First-principles data

Formula & Space group & Functional & R2SCAN gap without the coupling [eV] & measured \\
\hline
KB₂₁H₁₈ & C2 & r²SCAN & 4.67 & - \\
C₁₆H₁₅N₅O & P1̄ & r²SCAN & 2.69 & - \\
nitrate of potash phase IV & - & r²SCAN & 3.97 & - \\
KTlHgSnTe4 & I222 & r²SCAN & 1.00 & - \\
C16H11Cl3O5 & P-1 & r²SCAN & 1.59 & - \\
RbFr₅H₆ & C2/m & r²SCAN & 2.35 & - \\
RhBa₂H₅ & I4mm & r²SCAN & 0.53 & - \\
BiBrCl4 & C2/c & r²SCAN & 2.71 & - \\
Ac2Ta2O7Cl2 & C2/m & r²SCAN & 3.42 & - \\
Mg₂Te₃O₈ & C2/c & r²SCAN & 3.93 & - \\
CsTl5Br6 & C2/m & r²SCAN & 2.93 & - \\
magnesium wolframate & Pbcn & r²SCAN & 3.39 & MgWO4 (wolframite, P2/c): band gap 4.06 eV (direct, optical absorption) \\
PtSnS & Pca21 & r²SCAN & 0.75 & - \\
potassium hydrogen pyrosulfate & P2₁/c & r²SCAN & 6.33 & - \\
CdSb₆S₈I₄ & P1̄ & r²SCAN & 1.76 & - \\
RbLa2CuSe4 & Cmcm & r²SCAN & 1.21 & - \\
C13H12N4O2 & P21/m & r²SCAN & 1.70 & - \\
MoKCsO₄ & P2₁/m & r²SCAN & 5.06 & - \\
C6H6O3 & P-1 & r²SCAN & 2.98 & - \\
BiCaO₂F & P2₁/m & r²SCAN & 2.97 & - \\
cubic tungstia & - & r²SCAN & 0.94 & WO3 (P21/c): band gap 2.7 eV (indirect) \\
lithium cesium tungstate & Cc & r²SCAN & 5.33 & - \\
C₁₂H₇NO₃ & P1̄ & r²SCAN & 2.14 & - \\
C₂₂H₂₈N₆O₈Zn & P1̄ & r²SCAN & 3.03 & - \\
Ba4SbPCl2 & P2/m & r²SCAN & 1.00 & - \\
Ba4GaON3 & Pbca & r²SCAN & 1.55 & - \\
CeCl₆F₂ & P1̄ & r²SCAN & 0.42 & - \\
Y₂Si₄CN₆ & P2₁/c & r²SCAN & 3.58 & - \\
Ca10(PO4)6Te & P-3 & r²SCAN & 3.93 & - \\
C₄H₄N₆S₄Zn & P2₁2₁2₁ & r²SCAN & 3.33 & - \\
AuSeO4 & P-1 & r²SCAN & 0.39 & - \\
Al₂Ba₃N₄ & C2/c & r²SCAN & 1.64 & - \\